Computed values

O-covered Ir(111) (0.25 ML, fcc sites, 2×2), surface Ir atom (bonded to H and 9 Ir; 1.2 Å below the adsorbate-free surface's top heavy atom) beside reacted AlH3(NMe3) (split into C3H11AlN (on Ir and O) and H (on Ir)), 0.98 nm⁻² coverage; r2SCAN+rVV10 (remark: other products may be lower); bond length Ir-H 1.59 Å; shortest bond length Ir-Ir 2.69 Å; longest bond length Ir-Ir 2.75 Å